Calculations on wurtzite boron phosphide (space group P6_3mc) (under uniaxial strain of +0.8% in the [11-20] direction) with DFT-r2SCAN yield a strain energy of 0.918 meV per atom and a uniaxial stress σ (positive in tension) of 3.303 GPa.

Calculations on YMnFeSi2 (space group I-4m2) with MS0 yield a magnetization M of 0.6 μ_B/atom.

With BLYP, we obtain for PtAsTe (space group Pmn2_1) a density of electronic states g(E) within roughly 0.2 eV on either side of the Fermi level of 0.520 states/eV per atom.

With HSE12, we obtain for Cu3Ag (space group I4/mmm) a theoretical electronic band gap of 0.0 eV.

With DFT-HSE06, we obtain for Zr3PtPd2Al3 (space group P-62m) (remark: doubtful: it includes the strain energy of another functional's geometry) a heat of formation of -1.0 eV per atom.

Calculations on SrTl2P2 (space group P6_3/mmc) with PET-OMAD-S (machine-learned potential) yield a compression modulus of 45 GPa.

With DFT-PBEsol, we obtain for Sc3VO6 (space group R3) a magnetization M of 0.2 μ_B/atom.

Calculations on As4Se3 (tetraarsenic triselenide) (space group R-3m) (at 1.5 gigapascals) with rev-vdW-DF2 (remark: without LO-TO splitting) yield a highest phonon wavenumber at q = 0 (without LO–TO splitting) of 261 cm-1.

With PET-OMat-S (machine-learned potential), we obtain for Ni2PdCu3P6 (space group R-3) a heat of formation of -0.2 eV per atom.

With DFT-PBEsol, we obtain for SrAl2Te4 (space group P4/nbm) (-2% equibiaxial strain in (110)) a volume per atom of 31 Å³/atom.

With DFT (LDA), we obtain for In4AlN2As3 (space group R3m) a volume per atom of 21 Å³/atom.

Calculations on LiZnPSe4 (space group I-4) with DFT (LDA) yield a volume per atom of 23 Å³/atom.

Calculations on ordered K0.5Rb0.5AlSi (space group P4mm) with PBEsol+D3 yield a theoretical electronic band gap of 0.0 eV.

Calculations on SrNiSi2 (space group R-3m) with HISS yield a frequency of the lowest Γ-point optical mode (negative values denote imaginary frequencies) of 125.4 cm-1.

Calculations on ordered CdS0.4Se0.6 (space group I-4m2) with DFT-r2SCAN yield a frequency of the lowest Γ-point optical mode (negative values denote imaginary frequencies) of 35.17 cm-1, an orientation-averaged phonon thermal conductivity at 300 K of 7.510 W m-1 K-1, a lattice contribution to the thermal conductivity normal to the c axis at 300 K of 7.958 W m-1 K-1 and a directionally averaged lattice thermal conductivity at 300 K without isotope scattering of 7.717 W m-1 K-1.

With DFT-r2SCAN, we obtain for SrAg6F8 (space group R-3) (remark: doubtful: it relaxed to a cell whose proportions differ from the given one's by over 8%) a compression modulus of 61 GPa.

With DFT-PBEsol, we obtain for ordered PbGe0.2Sn0.8 (space group I-4m2) (at 4 gigapascals) (remark: without LO-TO splitting) a highest phonon wavenumber at q = 0 (without LO–TO splitting) of 195 cm-1.

Calculations on In2PtAg (space group P4/mmm) with DFT-HSE06 yield a density of electronic states g(E) within roughly 0.2 eV on either side of the Fermi level of 0.243 states/eV per atom.

Calculations on Pd3CuNi2In6 (space group R-3) with SevenNet-l3i5 (machine-learned potential) yield a volume per atom of 20 Å³/atom.

Calculations on Be2Cd3STe4 (space group Imm2) (at 4 gigapascals) with PBEsol+D3(BJ) yield a theoretical electronic band gap of 1.0 eV.

Calculations on PbSn2ZnS4 (space group Cm) with r2SCAN+SOC yield an electron effective mass m* of 0.46 m_0.

Calculations on ZrIr2Pd (space group P4/mmm) (at the lattice parameters of ZrIr2Ni) with DFT-PBEsol yield a (ρλ)_ab of 8.102 10⁻¹⁶ Ω m² and a ρ × λ parallel to the c axis of 10.87 10⁻¹⁶ Ω m².

With DFT-HSE06, we obtain for ordered Ba2SnSe0.5S3.5 (space group P1) (remark: doubtful: the cells may differ in a second way, such as a distortion that only some of them made, so their differences needn't come from the stated change) a theoretical direct band gap of 3.117 eV.

With DFT-HSE06, we obtain for ordered Cd0.25Hg0.25Zn0.5S (space group R3m) a theoretical direct band gap of 1.655 eV.